DFT results

Q: What does LDA give for polar orthorhombic (Pca21) HfO2 with Sr on 6.25% of the cation sites and compensating vacancies on 3.12% of the O sites, with the dopants filling adjacent cation planes in turn, normal to the polar phase's c axis (stress-free, Hf30Sr2O62 cell)?
A: The mean static permittivity (at fixed strain) is 22.6, the static permittivity along the long axis a (at fixed strain) is 20.2, the static permittivity along b (at fixed strain) is 22.7 and the static permittivity along the polar axis c (at fixed strain) is 24.9.

Task: estimate the RPBE-D3//r2SCAN+rVV10 result for SiH2(NMe2)2 adsorbed on hydroxylated monoclinic ZrO2(-111), with 4.5 bridging OH per nm² (coverage 0.75 per nm², intact) (remark: not checked against measurements; a bond of the surface opens).
Answer: adsorption energy (negative if bound) -1.47 eV

Task: estimate the r2SCAN result for N on O's site in amorphous In-Ga-Zn oxide (In:Ga:Zn = 3:2:1) (charge 0, with N bonded to Ga at 1.89 Å, Ga at 1.98 Å, In at 2.23 Å) (remark: a learned potential made the glass).
Answer: Bader charge of that N -1.18 e

Q: What does a collision-limit estimate on PBE0-D3(BJ) give for the gas-phase reaction Ge(GeH3)Cl3 → GeCl3 + GeH3 (remark: not checked against measurements)?
A: The log10 of an upper bound on the high-pressure rate constant in s⁻¹ (200 °C) is -11.6, the log10 of an upper bound on the high-pressure rate constant in s⁻¹ (300 °C) is -6.3 and the log10 of an upper bound on the high-pressure rate constant in s⁻¹ (400 °C) is -2.6.

Q: What does PBE0-D3(BJ)//ωB97X-D3(BJ) give for the gas-phase dissociative ionization e⁻ + Ru(CO)3(thf) → Ru(CO)2(thf)⁺ + CO + 2 e⁻ (thf: tetrahydrofuran) (remark: not checked against measurements)?
A: The thermochemical threshold energy at 0 K is 8.11 eV.

Task: estimate the r2SCAN-D4//ωB97X-D3(BJ) result for the gas-phase ion-pair formation e⁻ + SnMe2Et → SnMe2⁻ + C2H5⁺ + e⁻ (remark: not checked against measurements).
Answer: thermochemical threshold energy at 0 K 8.81 eV

Task: estimate the HSE06 ΔSCF on r2SCAN geometries result for amorphous In-Ga oxide (In:Ga = 3:1) (defect-free) (remark: such values missed their lab check; a learned potential made the glass).
Answer: change in the mean binding-energy difference O 1s less In 3d (relative to crystalline In2O3, highest of 4 quenched samples) -0.01 eV and scatter (1σ) of the change in the mean binding-energy difference O 1s less In 3d (over 4 quenched samples) 0.04 eV

Q: What does HSE06-D3//r2SCAN+rVV10 give for trisilylamine adsorbed on bare amorphous InGaZnO4 (coverage 0.86 per nm², reacted: split into Si3NH8 (on O and Zn) and H (on Ga), 1 Si-H bond opened) (remark: not checked against measurements; one small patch, and a learned potential made the glass; other products may be lower)?
A: The reactive adsorption energy from the gas (negative if exothermic) is -3.10 eV.